First-principles data

r2SCAN+rVV10 run on a 6-atom Cu cluster on α-cristobalite SiO2(101) with 4.9 F per nm², lowest form found, unreacted with the surface (remark: this method missed its lab check) finished: binding energy per atom relative to isolated adatoms (positive = bound) = 1.98 eV, adatom detachment energy (one atom, final state an isolated adatom) = 2.91 eV, formation energy per atom relative to the bulk metal = 1.93 eV, average binding energy per atom of the supported cluster, free-atom reference (positive = bound) = 2.21 eV, splitting energy into 4-atom + 2-atom adsorbed clusters = 2.65 eV, splitting energy into 3-atom + 3-atom adsorbed clusters = 3.70 eV
scalar-relativistic LDA run on two-atom system of uncharged Tc and Ag in free space, lowest electronic state found, relative to the separate atoms (remark: not checked against measurements) finished: energy relative to the separated atoms at R = 0.35 Å = 8071.3 eV, energy relative to the separated atoms at R = 0.4 Å = 5535.1 eV, energy relative to the separated atoms at R = 0.45 Å = 3932.5 eV, energy relative to the separated atoms at R = 0.5 Å = 2893.2 eV, energy relative to the separated atoms at R = 0.6 Å = 1653.5 eV, energy relative to the separated atoms at R = 0.7 Å = 963.5 eV